Calculated properties

CH3CH2I on Mo(110) with preadsorbed ethylbenzene (1.7 molecules/nm²), 1.75 nm² cell, PhEt: ethylbenzene by optB88-vdW//rev-vdW-DF2 (remark: the same calculation in rev-vdW-DF2 missed its lab check on clean surfaces; the search may have missed a lower arrangement of the layer; the clean surface's cell may differ in width) -> ΔE_ads relative to the clean surface (positive = weaker adsorption) 0.07 eV
isolated Au(ads) at step B (triangular microfacet) of Pd(111) by r²SCAN+rVV10 (remark: this method missed its lab check on metal adatoms; the slab's magnetism may be an artefact) -> E_ad at the lower side of the step edge (isolated-atom reference, negative = stable) -3.950 eV
SiO2(101) (α-cristobalite, 4.9 single silanols/nm²), reaction O-B(OEt)2* + H2O → O-B(OH)(OEt)* + EtOH (co-reactant's ligand exchange; following O-H* + B(OEt)3 → O-B(OEt)2* + EtOH; the grafted B is bonded to one O of the surface), 1.63 nm² supercell by transition-state theory on HSE06-D3(BJ)//r²SCAN+rVV10 with a CCSD(T) cluster correction (remark: r2SCAN+rVV10 missed its lab check on barriers; the products lie above the transition state) -> log10 reaction rate (s⁻¹ per free site, from the gas, 1 Torr, 100 °C) -1.4, log10 reaction rate (s⁻¹ per free site, from the gas, 1 Torr, 200 °C) -1.0, log10 reaction rate (s⁻¹ per free site, from the gas, 1 Torr, 300 °C) -0.7, log10 reaction rate (s⁻¹ per free site, from the gas, 1 Torr, 400 °C) -0.5, log10 of the rate constant (s⁻¹) for reaction from the adsorbed state at 100 °C 1.4, log10 of the rate constant (s⁻¹) for reaction from the adsorbed state at 200 °C 3.5
magnesium monoxide (MgO), H_{i}-Sc_{Mg}, most stable geometry for each charge state by HSE06 (remark: not checked against measurements) -> hydrostatic strain-induced shift in formation energy for charge state q = 0 at ΔV/V = -1.5% 179 meV, hydrostatic strain-induced shift in formation energy for charge state q = 0 at ΔV/V = +1.5% -173 meV, E_f(ε) − E_f(0) for charge state q = 0, biaxial strain ε = -2% in the (001) plane, most favorable orientation 298 meV, E_f(ε) − E_f(0) for charge state q = 0, biaxial strain ε = +2% in the (001) plane, most favorable orientation -337 meV, strain-induced shift in formation energy for the lowest-energy defect orientation, uniaxial stress along [110], -1% strain, q = 0 74 meV, strain-induced shift in formation energy for the lowest-energy defect orientation, uniaxial stress along [110], +1% strain, q = 0 -79 meV
non-crystalline In-Zn oxide of metal composition In:Zn = 1:1, O atom (bonded to 2 In and 2 Zn; 2.61 Å from the defect) at an O vacancy with one H 3.4 Å away (charge -1; as H on metal; the missing O was bonded to 3 In and 1 Zn; the metals nearest to the vacant site are Zn at 1.6 Å, In at 1.9 Å, In at 1.9 Å, In at 2.8 Å and In at 3.4 Å) by r²SCAN (remark: not checked against measurements; a learned potential made the glass; it may ionize in a larger cell; metals trap two of the electrons, and in HSE06 such forms are almost never as stable as charge +1; without the cell's charged background, about 0.2 eV higher per unit of positive charge; with the core hole its sign may differ) -> initial-state O 1s core-level binding energy shift relative to the O average in the defect-free film 0.45 eV, defect-induced initial-state shift in the O 1s binding energy of the same atom 0.12 eV
gas-phase dissociative ionization e⁻ + VPhCl3 → VPhCl2 + Cl⁺ + 2 e⁻ by B2GP-PLYP-D3(BJ)//ωB97X-D3(BJ) (remark: not checked against measurements) -> thermodynamic threshold energy at 0 K 16.55 eV
gas-phase protolysis Rh(EtCp)(cod) + HCl → Rh(cod)Cl + EtCpH, EtCpH: 1-ethylcyclopentadiene, cod: 1,5-cyclooctadiene by transition-state theory with Eckart tunneling on ωB97M-V//ωB97X-D3(BJ) (remark: this method missed its lab check on rates) -> log10(k_∞/cm³ molecule⁻¹ s⁻¹) at 100 °C -24.1, log10(k_∞/cm³ molecule⁻¹ s⁻¹) at 200 °C -21.8, log10(k_∞/cm³ molecule⁻¹ s⁻¹) at 300 °C -20.4, log10(k_∞/cm³ molecule⁻¹ s⁻¹) at 400 °C -19.3
cubic-phase TaN (100) surface, bare before adsorption, with 15.6 × 10¹⁴ H atoms/cm² adsorbed, removal of one surface atom as Ta(g), 0.77 nm² surface cell by r²SCAN+rVV10 (remark: not checked against measurements; a rebuilt layer, which a real surface needn't reach; an upper bound; its electronic state is in doubt; r2SCAN+rVV10's magnetism here may be an artefact; the slab may be too thin; the starting surface has a lower form) -> E_removal (easiest site found, any ligands from the surface) 9.96 eV